* H-terminated Si(001)-(2×1), cell's unreacted Si-H bonds (14, held in place) around the step BH3(g) + H* → BH2* + H2(g) (at a surface Si atom), 2.4 nm² per periodic cell: PBEsol Born charges (remark: not checked against measurements; the product may have lower forms; rough, from few k-points) summed infrared intensity of their stretches (after the step, field normal to the surface) 167 km/mol